First-principles data

compound; symmetry; case; functional; remark; surface energy γ [J/m2]; expt.
C40 vanadium disilicide; P6222, hexagonal; (0001) face, d_slab = 8.5 Å; RPBE; doubtful: it includes the strain energy of another functional's geometry; 1.97; -
ordered Ga0.5Al0.5N; P3m1, trigonal; (11-20) face, d_slab = 7.9 Å; PET-OMat-S (machine-learned potential); -; 1.96; -
PdPtSi4; R-3m, rhombohedral; (11-20) face, d_slab = 6.5 Å; PET-OMat-S (machine-learned potential); -; 0.93; -
ordered Sn0.5Ge0.5O2; P21/c, monoclinic; (001) face, d_slab = 4.9 Å; DFT (PBEsol); -; 1.30; -
TlSe; P63/mmc; (10-10) surface, 9.0 Å film; DFT (PBE); -; 0.12; -
InTe; Fm-3m; (001) surface, 9.4 Å film; PET-OMAD-S (machine-learned potential); -; 0.23; -
CoCu; R-3m; (11-20) surface, 4.9 Å film; MEAM (force field); -; 1.68; -
NaCl-type indium arsenide; -; (001) face, d_slab = 8.6 Å; MACE-MPA-0 (machine-learned potential); -; 0.31; InAs (F-43m): surface energy = 0.43 J/m² (single crystal, (110) face, indentation)
Co2RhRu2; R3m, rhombohedral; (11-20) face, d_slab = 5.2 Å; PET-OMat-S (machine-learned potential); -; 2.47; -
ZnNaAs; P4/nmm, tetragonal; (100) face, d_slab = 10.3 Å; vdW-DF-cx; doubtful: it includes the strain energy of another functional's geometry; 0.75; -
Pd3Ir; P-3m1, trigonal; (10-10) face, d_slab = 9.4 Å; DFT-LDA; -; 2.11; -
ε-TiH2; I4/mmm; (101) surface, 7.6 Å film; r2SCAN meta-GGA; doubtful: it includes the strain energy of another functional's geometry; 1.36; -
calcium magnesium silicide; Pnma, orthorhombic; (001) face, d_slab = 4.1 Å; PET-OMat-S (machine-learned potential); -; 0.70; -
D022 TiAl3; I4/mmm; (100) surface, 3.8 Å film; DFT (PBEsol); -; 1.94; -
Hf2MgO5; Cmcm, orthorhombic; (001) face, d_slab = 15.5 Å; r2SCAN meta-GGA; -; 1.93; -
Hf3C2N; I4/mmm, tetragonal; (110) face, d_slab = 4.6 Å; PET-OMat-S (machine-learned potential); -; 1.58; -